an isolated Cu adatom on Mg(0001) was studied in r2SCAN+rVV10, where its nearest-neighbour distance to Mg at the saddle point for the most facile hop equals 2.47 Å, its elevation above the unadsorbed surface's outermost atom at the activated state of the easiest hop equals 1.52 Å and its absolute Hirshfeld spin moment of the adatom at the saddle point of the easiest hop equals 0.00 μ_B.